DFT results

formula	symmetry	system	measured	functional	remark	EA [eV]
orthorhombic InSc2N3 (010) surface	Immm	4.5 Å film	-	GGA-PBEsol	-	2.75
GaAlNAs	P3m1	(11-20) surface, 10.6 Å film	-	DFT-LDA	-	4.24
Bi2Sb2Te5Se	-	sheet	-	PW91	doubtful	4.11
BN	P-6m2	sheet, 1 layer	BN (cubic, F-43m): electron affinity = -0.3 eV	r²SCAN+rVV10	-	0.86
tetragonal Cd4MgS4Te (100) surface	I-4m2	8.6 Å film	-	LAK	-	3.92
CdSe	-	(10-10) film, about 15 Å thick, with Te for the outermost Se	-	HSE	-	4.11
trigonal GaInNAs (11-20) surface	P3m1	7.5 Å film	-	DFT-LDA	-	4.77
wurtzite GaP	P63mc	(10-10) surface, 6.7 Å film	GaP (F-43m): electron affinity = 4 eV (300 K)	PBE+D3(BJ)	-	3.77
trigonal AlGa2P2Sb (11-20) surface	P3m1	4.1 Å film	-	GGA-PBEsol	-	3.75
orthorhombic tantalum pentoxide (010) surface	Cmmm	19.7 Å film	Ta2O5 (phase not stated): electron affinity = 3.3 eV	GGA-PBE	-	4.64
trigonal Mg2CaSb2 (10-11) surface	P-3m1	7.1 Å film	-	PBE+D3	-	3.72
HfZrN2Cl2	R3m	sheet, 3 layers	-	PBE+D3(BJ)	-	4.59
monoclinic ZnCd3Se4 (010) surface	Cm	8.4 Å film	-	HSE06@PBE	-	3.92
trigonal AlGaP2 (11-20) surface	P3m1	11.5 Å film	-	GGA-PBEsol	-	4.10
trigonal HgCdS2 (11-20) surface	P3m1	8.4 Å film	-	r²SCAN	-	4.55
monoclinic chromium thiophosphate	C2/m	isolated sheet, 2 layers	-	HSE03	-	4.64
trigonal HfIn2MgO6 (11-20) surface	P-3m1	5.2 Å film	-	r²SCAN	-	3.49
4H-tin disulfide	-	isolated sheet, 2 layers	SnS2 (P-3m1): electron affinity = 4.16 eV (single crystal, 300 K, slight surface contamination, possible band bending, XPS and IPES)	PBEsol+D3(BJ)	doubtful	5.28
rhombohedral SnSiGe2 (11-20) surface	R3m	4.2 Å film, hydrogen-capped	-	GGA-PBE	-	3.22
tetragonal TiHfSr2O6 (100) surface	I4/m	8.4 Å film	-	GGA-PBEsol	-	3.13
WSSe	P-3m1	sheet, 3 layers	-	DFT-LDA	doubtful	4.59
trigonal Ga2TeSe	P-3m1	isolated sheet, 4 layers	-	HSE06@PBE	-	3.76
lonsdaleite (C)	P63/mmc	(10-11) surface, 8.7 Å film, hydrogen-capped	-	WC	-	0.77
InGa2Al2As5	I-4m2	(100) surface, 6.1 Å film	-	GGA-PBEsol	-	4.95